DFT results

We ran HSE on rocksaline MgMoN2 and found that its theoretical least direct gap is 2.38 eV and its theoretical band gap with spin-orbit coupling is 1.24 eV.